Calculated properties

MgGa2Te4 (Fmm2)
functional: PET-OMat-S (machine-learned potential)
volume: 33.1 Å³/atom

B2SeSn4Te (#187), at the lattice parameters of Sn4C2TeSe
functional: SCAN
density of states within about 0.2 eV of the Fermi level: 0.328 states/eV per atom

AgMn2Nb3 (#123)
functional: HSE06
volume: 15.4 Å³/atom

Al5TaTi6 (#65)
functional: r2SCAN+rVV10+SOC
volume: 16.2 Å³/atom

IIn2LiS3 (#8), at the lattice parameters of LiIn2Se3I
functional: HSE06
remark: doubtful
hole mass (harmonic mean over directions): 1.152 m_e

Fe3Ir (#194), +3% isotropic strain within the (0001) plane
functional: PBEsol
density of states within about 0.2 eV of the Fermi level: 1.299 states/eV per atom
energy relative to the unstrained cell: 39.45 meV/atom
mean in-plane stress, positive in tension: 18.10 GPa

AlBaGeH (#156), uniaxial strain ∥ [0001]: +1.5%
functional: TASK
hole mass (harmonic mean over directions): 0.913 m_e

As4N6O (#58)
functional: PBEsol
remark: without LO-TO splitting
highest zone-center phonon: 1030 cm-1

Ba3Bi2S7 (#139)
functional: MACE-MPA-0 (machine-learned potential)
elastic constant C44: 10.09 GPa
Poisson's ratio (Hill average): 0.315
longitudinal speed of sound in a polycrystal: 3.446 km/s
transverse speed of sound in a polycrystal: 1.790 km/s
elastic Debye temperature: 191.1 K

TiCo6Ge6 (P6/mmm)
functional: WC
density of states within about 0.4 eV of the Fermi level: 0.781 states/eV per atom

In3La2Pd4Si (#115)
functional: optB86b-vdW
remark: doubtful: it includes the strain energy of another functional's geometry
formation energy: -0.65 eV/atom

Br6HgSbTl (#149)
functional: PBEsol
electron effective mass: 0.90 m_e

Pb4Pd3 (#166)
functional: PET-MAD-S 1.6 (machine-learned potential)
volume: 23.7 Å³/atom

Ga5InSe3Te3 (#8), under 1.5 GPa pressure
functional: PBEsol+D3(BJ)
computed smallest direct gap: 0.926 eV

BaCuAs (I41md)
functional: MACE-MPA-0 (machine-learned potential)
remark: without LO-TO splitting
highest zone-center phonon: 163 cm-1

LiPdPtZn (#139), at the lattice parameters of PdPtAuZn
functional: r2SCAN
density of states within about 0.2 eV of the Fermi level: 0.279 states/eV per atom
elastic constant C11: 105.9 GPa
elastic constant C12: 32.29 GPa
elastic constant C13: 46.91 GPa
elastic constant C33: 30.45 GPa
elastic constant C44: 42.71 GPa

Cu5Ag5Sn2 (Pmmm)
functional: PBEsol
volume: 15.3 Å³/atom

MnNi10 (#12), uniaxial strain ∥ [010]: +3.6%
functional: r2SCAN
magnetic moment: 0.94 μB/atom

BaGeAs2O8 (C2/m), +0.8% biaxial strain in the (001) plane
functional: vdW-DF
computed smallest direct gap: 3.026 eV

Fe2Mn2Ni2Pt (#12)
functional: PBEsol+DMFT
largest lasting moment of a d shell in the paramagnet: 3.231 μB
largest instantaneous moment of a d shell: 3.471 μB

Ba2GeSe4 (#11)
functional: r2SCAN
hole mass (harmonic mean over directions): 0.482 m_e

B3GaN4 (#44)
functional: rev-vdW-DF2
volume: 10.5 Å³/atom

wolframite-type GaO4Ta (#13), -1% isotropic strain within the (010) plane
functional: PBEsol
volume: 10.5 Å³/atom

SiH3F (P21/c)
functional: rMS-RPBEl
electron effective mass: 1.03 m_e